Simulation summary

Compound  Symmetry  System  Functional  Binding energy (BE) of one additional C atom [eV]  V(host + one C atom) − V(host) [Å3]  Change in the cell's net magnetic moment due to a single carbon interstitial [μ_B]
B2 NiAl  -  Cᵢ  DFT (r2SCAN)  -2.83  9.3  0.00
Ni3Si  Pm-3m  interstitial C  DFT (r2SCAN)  -2.19  9.4  0.00
ThNi  Pnma  interstitial C  DFT (r2SCAN)  -0.04  4.7  -2.05